First-principles data

Compound, Space group, expt., Functional, Result
C24H18BrCo2KO8, No. 2, -, r2SCAN+rVV10 shifted to the HSE06 gap, refractive index at 589 nm (at 35° from c) 1.80; refractive index at 589 nm (at 35° from a) 1.83; refractive index at 589 nm (at 41° from b) 1.99
SrTe4Y2, No. 62, -, r2SCAN+rVV10 shifted to the HSE06 gap, refractive index at 589 nm (along a) 3.11; refractive index at 589 nm (along b) 3.27; refractive index at 589 nm (along c) 3.21
ferrous oxide, No. 15, "FeO (wüstite, Fm-3m): refractive index = 2.32 (at 589 nm)", r2SCAN+U shifted to the HSE06 gap, refractive index at 589 nm (at 9° from a) 2.22; refractive index at 589 nm (along b) 2.27; refractive index at 589 nm (nearly perpendicular to the ab plane) 2.29
Ag5Cl2S4Sb, No. 38, -, r2SCAN shifted to the HSE06 gap, refractive index at 589 nm (along a) 2.83; refractive index at 589 nm (along b) 2.93; refractive index at 589 nm (along c) 2.85
Ga2MnO8W, No. 65, -, r2SCAN+U shifted to the HSE06 gap, refractive index at 589 nm (along a) 2.57; refractive index at 589 nm (along b) 2.26; refractive index at 589 nm (along c) 2.57
Ba2BiCoO5, No. 36, -, r2SCAN+U shifted to the HSE06 gap, refractive index at 589 nm (along a) 2.30; refractive index at 589 nm (along b) 2.23; refractive index at 589 nm (along c) 2.28
AsCoLaO6, No. 5, -, r2SCAN+U shifted to the HSE06 gap, refractive index at 589 nm (at 21° from c) 2.18; refractive index at 589 nm (at 22° from a) 2.35; refractive index at 589 nm (along b) 2.39
CsLiPuSe3, No. 63, -, r2SCAN+rVV10 shifted to the HSE06 gap, refractive index at 589 nm (along a) 2.68; refractive index at 589 nm (along b) 2.37; refractive index at 589 nm (along c) 2.41
O12P4Ti, No. 15, -, r2SCAN shifted to the HSE06 gap, refractive index at 589 nm (along a) 1.69; refractive index at 589 nm (along b) 1.74; refractive index at 589 nm (along c) 1.82
silver aluminum disulfide, No. 156, "AgAlS2 (chalcopyrite, I-42d): refractive index = 2.3", r2SCAN shifted to the HSE06 gap, refractive index at 589 nm (across c) 2.65; refractive index at 589 nm (along c) 2.86
Tl2UBr6, P-1, -, r2SCAN+rVV10 shifted to the HSE06 gap, refractive index at 589 nm (at 27° from b) 1.98; refractive index at 589 nm (at 5° from a) 2.00; refractive index at 589 nm (nearly perpendicular to the ab plane) 2.01
Ca2InO6Ru, No. 14, -, r2SCAN shifted to the HSE06 gap, refractive index at 589 nm (at 55° from a) 2.40; refractive index at 589 nm (at 23° from c) 2.43; refractive index at 589 nm (at 15° from b) 2.48
C13H15NO4S, No. 4, -, r2SCAN+rVV10 shifted to the HSE06 gap, refractive index at 589 nm (nearly perpendicular to the ab plane) 1.73; refractive index at 589 nm (along b) 1.74; refractive index at 589 nm (at 5° from a) 1.84
CoIIn2O8, No. 65, -, r2SCAN shifted to the HSE06 gap, refractive index at 589 nm (along a) 2.39; refractive index at 589 nm (along b) 1.98; refractive index at 589 nm (along c) 2.20
yttrium(III) iodide, No. 148, -, r2SCAN shifted to the HSE06 gap with spin–orbit coupling, refractive index at 589 nm (across c) 2.20; refractive index at 589 nm (along c) 2.16
CuGa3P2Se2, P-4m2, -, r2SCAN shifted to the HSE06 gap, refractive index at 589 nm (across c) 3.22; refractive index at 589 nm (along c) 3.36
silver(I) fluorosulfate, No. 12, -, r2SCAN+rVV10 shifted to the HSE06 gap, refractive index at 589 nm (nearly perpendicular to the ab plane) 1.61; refractive index at 589 nm (at 3° from a) 1.67; refractive index at 589 nm (along b) 1.67
F7Na3Th, No. 8, -, r2SCAN shifted to the HSE06 gap, refractive index at 589 nm (at 21° from a) 1.41; refractive index at 589 nm (along b) 1.41; refractive index at 589 nm (at 14° from c) 1.42
Na2Ni2TeO6, C2/m, -, r2SCAN+U shifted to the HSE06 gap, refractive index at 589 nm (perpendicular to the ab plane) 1.77; refractive index at 589 nm (along b) 1.90; refractive index at 589 nm (along a) 1.90
Br2Cl3Np, No. 44, -, r2SCAN+rVV10 shifted to the HSE06 gap, refractive index at 589 nm (along a) 1.85; refractive index at 589 nm (along b) 2.33; refractive index at 589 nm (along c) 2.38
AcBiHLi, No. 156, -, r2SCAN shifted to the HSE06 gap, refractive index at 589 nm (across c) 3.98; refractive index at 589 nm (along c) 4.12
orthorhombic lanthanum yttriate, No. 62, -, r2SCAN shifted to the HSE06 gap, refractive index at 589 nm (along a) 2.01; refractive index at 589 nm (along b) 1.97; refractive index at 589 nm (along c) 2.02
CdCsDyTe3, No. 63, -, r2SCAN+rVV10 shifted to the HSE06 gap, refractive index at 589 nm (along a) 2.91; refractive index at 589 nm (along b) 2.64; refractive index at 589 nm (along c) 2.89
Fr5OsO6, C2/m, -, r2SCAN shifted to the HSE06 gap, refractive index at 589 nm (at 36° from a) 1.79; refractive index at 589 nm (at 30° from b) 2.03; refractive index at 589 nm (at 55° from a) 2.10
Li2GeSe3, Cc, -, r2SCAN shifted to the HSE06 gap, refractive index at 589 nm (at 6° from a) 2.46; refractive index at 589 nm (along b) 2.54; refractive index at 589 nm (nearly perpendicular to the ab plane) 2.66
RbF·H2O, No. 62, -, r2SCAN shifted to the HSE06 gap, refractive index at 589 nm (along a) 1.42; refractive index at 589 nm (along b) 1.44; refractive index at 589 nm (along c) 1.42
Cm2BrCl5, No. 6, -, r2SCAN+rVV10 shifted to the HSE06 gap, refractive index at 589 nm (along a) 1.97; refractive index at 589 nm (perpendicular to the ab plane) 1.99; refractive index at 589 nm (along b) 2.03
BiZnCoO5, P21/c, -, r2SCAN+U shifted to the HSE06 gap, refractive index at 589 nm (nearly perpendicular to the bc plane) 2.37; refractive index at 589 nm (at 4° from c) 2.62; refractive index at 589 nm (along b) 2.71
Hf2SSe3, No. 31, -, r2SCAN+rVV10 shifted to the HSE06 gap, refractive index at 589 nm (along a) 4.11; refractive index at 589 nm (along b) 4.09; refractive index at 589 nm (along c) 2.98
Ag5O5Sb, No. 12, -, r2SCAN shifted to the HSE06 gap, refractive index at 589 nm (along b) 2.42; refractive index at 589 nm (at 28° from c) 2.56; refractive index at 589 nm (at 51° from a) 2.78
Na3InSb2, P21/c, -, r2SCAN+rVV10 shifted to the HSE06 gap, refractive index at 589 nm (along c) 3.62; refractive index at 589 nm (along b) 3.82; refractive index at 589 nm (perpendicular to the bc plane) 3.90
Li2CuO2, C2/m, -, r2SCAN shifted to the HSE06 gap, refractive index at 589 nm (at 15° from a) 1.75; refractive index at 589 nm (at 28° from c) 1.98; refractive index at 589 nm (at 3° from b) 2.15